First-principles data

compound & space group & case & theory & remark & emission linewidth at 0 K for hole capture by the -1 charge state [eV] \\
\hline
monoclinic HfO2 & P2_1/c, #14 & Bi-for-Hf substitution, net spin 1 μB at charge 0 and 0 μB at charge -1 & DFT-HSE06 & one charge is never the lowest (negative U); the host also self-traps holes; such values missed their lab check & 0.52 \\